| Crystal | Symmetry | System | Functional | Remark | Result | experimental value |
|---|---|---|---|---|---|---|
| NiO | Fm-3m | temperature: 300 | Boltzmann equation in r2SCAN+U | without scattering by spins | mean lattice thermal conductivity at 300 K by the Boltzmann equation in r2SCAN+U 42.02 W/(m K); lattice thermal conductivity in r2SCAN+U at 300 K in the worst direction 42 W/(m K); ratio of the best direction's lattice thermal conductivity to the worst's at 300 K by the Boltzmann equation in r2SCAN+U 1.00 | thermal conductivity 45 W/(m K) (298 K) |
| dilithium tungstate | Fd-3m, no. 227 | temperature: 300 | Boltzmann equation in r2SCAN+U | - | mean lattice thermal conductivity at 300 K by the Boltzmann equation in r2SCAN+U 1.93 W/(m K); lattice thermal conductivity in its worst direction at 300 K by the Boltzmann equation in r2SCAN+U 1.93 W/(m K); ratio of the best direction's lattice thermal conductivity to the worst's at 300 K by the Boltzmann equation in r2SCAN+U 1.00; mean width of the phonons, as a share of their frequency, at 300 K by the Boltzmann equation in r2SCAN+U 7.24 %; share of the lattice thermal conductivity that is tunnelling between modes at 300 K by the Boltzmann equation in r2SCAN+U 23.27 % | - |
| WMg3O6 | R-3, no. 148 | temperature: 300, grain: 20 | Boltzmann equation in r2SCAN+U | - | mean lattice thermal conductivity at 300 K by the Boltzmann equation in r2SCAN+U 3.67 W/(m K); lattice thermal conductivity in its worst direction at 300 K by the Boltzmann equation in r2SCAN+U 3.40 W/(m K); ratio of the best direction's lattice thermal conductivity to the worst's at 300 K by the Boltzmann equation in r2SCAN+U 1.12; mean width of the phonons, as a share of their frequency, at 300 K by the Boltzmann equation in r2SCAN+U 3.73 %; share of the lattice thermal conductivity that is tunnelling between modes at 300 K by the Boltzmann equation in r2SCAN+U 21.58 %; mean lattice thermal conductivity in r2SCAN+U at 300 K in grains of 20 nm 2.13 W/(m K) | - |
| Bi2MgMnO6 | P21/c | temperature: 300, grain: 50 | Boltzmann equation in r2SCAN+U | without scattering by spins | mean lattice thermal conductivity at 300 K by the Boltzmann equation in r2SCAN+U 1.65 W/(m K); lattice thermal conductivity in its worst direction at 300 K by the Boltzmann equation in r2SCAN+U 1.45 W/(m K); ratio of the best direction's lattice thermal conductivity to the worst's at 300 K by the Boltzmann equation in r2SCAN+U 1.29; mean lattice thermal conductivity in r2SCAN+U at 300 K in grains of 50 nm 1.3 W/(m K) | - |
| LaMoO3 | Pnma | temperature: 300, grain: 20 | Boltzmann equation in r2SCAN+U | without scattering by spins | mean lattice thermal conductivity at 300 K by the Boltzmann equation in r2SCAN+U 5.28 W/(m K); lattice thermal conductivity in its worst direction at 300 K by the Boltzmann equation in r2SCAN+U 5.08 W/(m K); ratio of the best direction's lattice thermal conductivity to the worst's at 300 K by the Boltzmann equation in r2SCAN+U 1.07; mean lattice thermal conductivity in r2SCAN+U at 300 K in grains of 20 nm 2.41 W/(m K) | - |
| Fe8MnZn3O16 | R3m, no. 160 | temperature: 300 | Boltzmann equation in r2SCAN+U | without scattering by spins | mean lattice thermal conductivity at 300 K by the Boltzmann equation in r2SCAN+U 17.92 W/(m K) | - |
| Cu3MgFe2O8 | C2/m | temperature: 300, grain: 20 | Boltzmann equation in r2SCAN+U | without scattering by electrons or spins | mean lattice thermal conductivity at 300 K by the Boltzmann equation in r2SCAN+U 17.70 W/(m K); lattice thermal conductivity in its worst direction at 300 K by the Boltzmann equation in r2SCAN+U 14.80 W/(m K); ratio of the best direction's lattice thermal conductivity to the worst's at 300 K by the Boltzmann equation in r2SCAN+U 1.31; mean lattice thermal conductivity in r2SCAN+U at 300 K in grains of 20 nm 5.37 W/(m K) | - |
| Mn3Ni34O40 | I4/mmm, no. 139 | - | Boltzmann equation in r2SCAN+U | without scattering by spins | mean lattice thermal conductivity at 300 K by the Boltzmann equation in r2SCAN+U 16.43 W/(m K); mean lattice thermal conductivity in r2SCAN+U at 300 K in grains of 20 nm 4.36 W/(m K) | - |
| calcium-ferrite-type SnFeNaO4 | - | temperature: 300 | Boltzmann equation in r2SCAN+U | without scattering by spins | mean lattice thermal conductivity at 300 K by the Boltzmann equation in r2SCAN+U 6.64 W/(m K); lattice thermal conductivity in r2SCAN+U at 300 K in the worst direction 3.57 W/(m K); ratio of the lattice thermal conductivity in r2SCAN+U at 300 K in the best direction to that in the worst 3.22 | - |
| Gd3CuO6 | P-1 | temperature: 300 | Boltzmann equation in r2SCAN+U | without scattering by spins | mean lattice thermal conductivity at 300 K by the Boltzmann equation in r2SCAN+U 3.36 W/(m K); lattice thermal conductivity in r2SCAN+U at 300 K in the worst direction 2.92 W/(m K); ratio of the lattice thermal conductivity in r2SCAN+U at 300 K in the best direction to that in the worst 1.26 | - |
| popovite (Cu5O10As2) | - | temperature: 300 | Boltzmann equation in r2SCAN+U | without scattering by spins | mean lattice thermal conductivity at 300 K by the Boltzmann equation in r2SCAN+U 1.93 W/(m K); lattice thermal conductivity in its worst direction at 300 K by the Boltzmann equation in r2SCAN+U 1.27 W/(m K); ratio of the best direction's lattice thermal conductivity to the worst's at 300 K by the Boltzmann equation in r2SCAN+U 2.28 | - |
| V2PdO6 | P-1, no. 2 | temperature: 300 | Boltzmann equation in r2SCAN+U | - | mean lattice thermal conductivity at 300 K by the Boltzmann equation in r2SCAN+U 8.07 W/(m K); lattice thermal conductivity in r2SCAN+U at 300 K in the worst direction 5.07 W/(m K); ratio of the lattice thermal conductivity in r2SCAN+U at 300 K in the best direction to that in the worst 2.12; mean width of the phonons, as a share of their frequency, in r2SCAN+U at 300 K 1.9 %; share of the lattice thermal conductivity that is tunnelling between modes at 300 K by the Boltzmann equation in r2SCAN+U 4.42 % | - |